When SnSi7 (P3m1) (+2% biaxial strain in the (0001) plane, other dimensions held) is calculated with GGA-PBEsol, the calculated VBM–CBM gap is 0.00 eV.

When Sc2GaN3 (I4/mmm) is calculated with GGA-PBEsol, the a-axis length is 3.126 Å, the length of lattice vector c is 13.15 Å, the crystal density is 5.210 g/cc, the average nearest-neighbor distance is 2.153 Å, the distance from nitrogen to the closest atom in its first coordination shell is 2.148 Å and the longest N–neighbour distance in the first coordination sphere is 2.271 Å.